Compound  Symmetry  Method  Result  expt.
Pb1 Pd5 Te2  I4/mmm  r2SCAN meta-GGA  ρ_calc 9.87 g/cc; energy relative to competing phases 21 meV per atom; E_coh per atom 3.83 eV/atom; electronic DOS g(EF) 0.41 per eV per atom  -
NbPS  Immm  HSE06 hybrid DFT  ρ_calc 5.39 g/cc; energy relative to competing phases 57 meV per atom  density 5.29 g/cm³ (powder)
magnesite (MgCO3)  R-3c  r2SCAN+rVV10  ρ_calc 3.05 g/cc; energy relative to competing phases -178 meV per atom; E_coh per atom 5.87 eV/atom  density 3 g/cm³ (magnesite), cohesive energy 2707.7 kJ/mol (298 K)
GdIr3B2  P6/mmm  r2SCAN meta-GGA  ρ_calc 15.55 g/cc; E_coh per atom 7.03 eV/atom; electronic DOS g(EF) 0.36 per eV per atom  -
high-pressure orthorhombic iron tetraphosphide  -  r2SCAN meta-GGA  ρ_calc 4.24 g/cc; energy relative to competing phases 27 meV per atom; E_coh per atom 3.97 eV/atom  density 4.22 g/cm³ (orthorhombic high-pressure (p), 298 K, X-ray density)
I4 Tl1 Y1  Pbcn  r2SCAN meta-GGA  ρ_calc 4.65 g/cc; energy relative to competing phases 19 meV per atom; E_coh per atom 3.21 eV/atom  -
Pt1 Sb1 Te1  P2₁3  r2SCAN meta-GGA  ρ_calc 10.26 g/cc; energy relative to competing phases 51 meV per atom; E_coh per atom 3.93 eV/atom; electronic DOS g(EF) 0.43 per eV per atom  -
Be1 Ca1 N3 P1  Pna2₁  r2SCAN meta-GGA  ρ_calc 3.40 g/cc; E_coh per atom 5.15 eV/atom  -
Fe2 Ge1 Rb4 S8 Zn1  P2  r2SCAN meta-GGA  ρ_calc 3.18 g/cc; E_coh per atom 3.56 eV/atom  -
Sb1 Se2 Te1 Tl3  P2₁2₁2₁  r2SCAN+rVV10  ρ_calc 7.65 g/cc; energy relative to competing phases 11 meV per atom; E_coh per atom 2.90 eV/atom  -
Ac2 Mg3 N4  P3̄m1  r2SCAN meta-GGA  ρ_calc 6.40 g/cc; energy relative to competing phases 216 meV per atom; E_coh per atom 4.35 eV/atom  -
B1 Be1 Li1 N2  P2/m  r2SCAN meta-GGA  ρ_calc 2.53 g/cc; energy relative to competing phases 53 meV per atom; E_coh per atom 5.33 eV/atom  -
barium monoferrite (BaFe₂S₄)  -  r2SCAN meta-GGA  ρ_calc 3.90 g/cc; energy relative to competing phases 9 meV per atom; E_coh per atom 4.48 eV/atom  -
Li₂SnO₃ (lithium metastannate)  C2/m  r2SCAN meta-GGA  ρ_calc 5.03 g/cc; energy relative to competing phases -45 meV per atom; E_coh per atom 4.55 eV/atom  Li2SnO3 (β, C2/c): density 4.98 g/cm³ (single crystal, X-ray density, X-ray diffraction)
Fe3 Mg1 Mn2 O8  Cm  r2SCAN+U  ρ_calc 4.66 g/cc; energy relative to competing phases 53 meV per atom  -
Ra2SrMoO6  C2/m  GGA-PBEsol  ρ_calc 7.61 g/cc  -